Computed values

According to HSE06, the (001) KMgP surface (space group P4/nmm) (outermost layer K, subsurface P, from the bulk band edges) has a CBM depth below vacuum of -0.26 eV.